* orthorhombic In2B3As2Sb3 (Imm2, orthorhombic): PET-MAD-S 1.6 (machine-learned potential) (remark: without LO-TO splitting) highest phonon wavenumber at q = 0 (without LO–TO splitting) 571 cm^-1
* Li2SnI6 (R-3): rVV10 orientationally averaged effective hole mass (harmonic average) 0.443 m₀, modulus of rigidity (Hill average) 8.39 GPa, E_VRH 21.69 GPa, second-order elastic constant C11 34.30 GPa, second-order elastic constant C12 12.44 GPa
* CsRbLi4As2 (Pmm2): PET-MAD-S 1.6+D3(BJ) (machine-learned potential) bulk modulus 20 GPa
* monoclinic ordered BeZnTe1.5S0.5 (Pm, monoclinic): r2SCAN+SOC effective mass of electrons 0.33 m₀